When BeZn3Cd2S4Se2 (P1) is calculated with PBEsol, the bulk modulus K is 70 GPa. When Hf2SeS (Imma) is calculated with r2SCAN, the bulk modulus K is 91 GPa. We ran MACE-MPA-0 (machine-learned potential) on ordered Zn0.2Cd0.8S0.8Te0.2 (I-4) and found that its bulk modulus K is 48 GPa. When Al4B2As3Sb3 (P3m1) is calculated with PET-OMat-S (machine-learned potential), the bulk modulus K is 61 GPa. We ran r2SCAN on Li2CdTi6C3 (Cm) (remark: doubtful) and found that its bulk modulus K is 87 GPa. We ran PBEsol on FrTl2NbSe4 (I-42m) and found that its bulk modulus K is 19 GPa. When Mg3Rh2Cu (P4/mmm) is calculated with vdW-DF2, the bulk modulus K is 84 GPa. When W2Ag (Fmmm) is calculated with EAM (force field), the bulk modulus K is 203 GPa. We ran EAM (force field) on Co2PtNi (I4/mmm) and found that its bulk modulus K is 196 GPa. We ran PET-OMat-S (machine-learned potential) on Pb5C2Ge3 (Cm) and found that its bulk modulus K is 47 GPa. We ran PBEsol on ZrNbFe2 (P4/mmm) and found that its bulk modulus K is 189 GPa. When ordered Mg0.25Cd0.5Zn0.25Te (Pmm2) is calculated with PBEsol, the bulk modulus K is 42 GPa. We ran PBEsol on CsRbK2Se2 (P4mm) and found that its bulk modulus K is 16 GPa. We ran PBEsol on ordered Ga0.75Al0.25P0.75Sb0.25 (Amm2) and found that its bulk modulus K is 75 GPa. We ran PET-OMAD-S (machine-learned potential) on ZnCd4In2S8 (I-4m2) and found that its bulk modulus K is 46 GPa. When ZrTi4HfN6 (P3m1) is calculated with PBEsol, the bulk modulus K is 284 GPa. When YRh3P (I4mm) is calculated with PET-OMAD-S (machine-learned potential), the bulk modulus K is 175 GPa. When Na2CdTe2 (P3m1) is calculated with PBEsol, the bulk modulus K is 23 GPa. We ran B3LYP+SOC on FrPbF3 (R3c) and found that its bulk modulus K is 21 GPa. We ran r2SCAN on Li2HgSnSSe3 (Cm) and found that its bulk modulus K is 36 GPa. When KMg4Sb3 (P4/mmm) is calculated with PET-MAD-S 1.6+D3(BJ) (machine-learned potential), the bulk modulus K is 24 GPa. When Pd2AgCu3 (P4/mmm) is calculated with PBEsol, the bulk modulus K is 167 GPa. When Hf3TaPd2Si4 (Cm) is calculated with PBEsol, the bulk modulus K is 184 GPa. When BaAgGe3 (I4mm) is calculated with PET-OMAD-S (machine-learned potential), the bulk modulus K is 60 GPa.